V2Au3 (No. 129) by r2SCAN meta-GGA → magnetic moment 0.00 Bohr magnetons per atom
NbFeCoZn (No. 216) by r2SCAN meta-GGA → average Bader volume per Nb atom 13.9 Å³, average Bader volume per Fe atom 13.1 Å³, average Bader volume per Co atom 13.4 Å³, average Bader volume per Zn atom 12.5 Å³
filled skutterudite SrFe4Sb12 by r2SCAN meta-GGA → DOS at E_F 0.28 per eV per atom
Pb2FePuO8 (Cmmm) by HSE06 hybrid DFT → computed smallest direct gap 2.55 eV
Zr6C2O3N (No. 12) by r2SCAN meta-GGA → shortest Zr–C bond length 2.25 Å, shortest Zr–N bond length 2.26 Å, shortest Zr–O bond length 2.37 Å
V6CrSi (No. 38) by r2SCAN meta-GGA → λ_dip (reflectance) 420 nm, dip reflectance 53 %
o-ScRuSi by r2SCAN meta-GGA → color coordinate L* 76, colour parameter a* -1, CIELAB b* 2, chroma (C*_ab) 2
Na2P2S6 (No. 11) by r2SCAN meta-GGA → energy offset between the first and second valence bands 0.00 eV
Nb4AuC2Se (No. 187) by r2SCAN meta-GGA → Se 4p orbital occupancy per atom 4.4, centre of gravity of the occupied Se 4p states with respect to the Fermi energy -5.37 eV
Y3Mg2Ag3 (Immm) by r2SCAN meta-GGA → imaginary part of the dielectric constant due to interband transitions at 3 eV 6.1, imaginary part of the dielectric constant due to interband transitions at 5 eV 5.0
Nb2WB2 (No. 127) by r2SCAN meta-GGA → Drude plasma energy ħΩ_p 3.49 eV, rms electron group velocity at E_F 4.83 ×10⁵ m/s, resistivity–mean free path product (ρλ) 20.8 ×10⁻¹⁶ Ω m², plasma frequency along the direction where it is lowest 3.20 eV, ω_p,max 4.01 eV, ρ × λ (best axis) 15.1 ×10⁻¹⁶ Ω m²
Sc3Ge2 (No. 127) by r2SCAN meta-GGA → mean imaginary part of the interband dielectric function from 800 to 2500 nm 22
Ca8Pt2Ag (Cm) by r2SCAN meta-GGA (remark: metallic, and in good metals electrons carry most of the heat) → Pugh's ductility index (B/G) 2.75, longitudinal wave velocity 3.23 km s⁻¹, v_t 1.60 km s⁻¹, mean acoustic wave velocity 1.79 km s⁻¹, Debye temp. 170 K, κ_min 0.36 W/mK
CaFeC (No. 129) by r²SCAN+rVV10 → magnetic moment 0.00 Bohr magnetons per atom
Ca3MgIn2 (No. 123) by r2SCAN meta-GGA → DOS at E_F 0.54 per eV per atom
Rb3TaF7 (Cm) by r2SCAN meta-GGA → energy above the ground-state hull 86 meV per atom, energy of cohesion 4.67 eV per atom, mass density 4.42 g/cm3, ΔH_f (incl. SOC) -3.177 eV per atom